## Ag5Zn2Ga2 [P-1]
r2SCAN results
Ag-4d N(E_F) per eV per Ag atom: 0.047
Zn-3d N(E_F) per eV per Zn atom: 0.006
Ga-4s N(E_F) per eV per Ga atom: 0.13
Ga-4p N(E_F) per eV per Ga atom: 0.37

## TaNbSi2Sb2 [P4mm]
r2SCAN results
cell volume per atom: 18.2 Å3/atom

## Ti3VGa2 [Cmmm]
r2SCAN results
reflectance at 450 nm: 53 %
reflectance at 550 nm: 51 %
reflectance at 633 nm: 54 %
reflectance at 650 nm: 54 %

## Sr8NiAu2 [C2/m]
r2SCAN results
magnetic moment: 0.01 Bohr magnetons per atom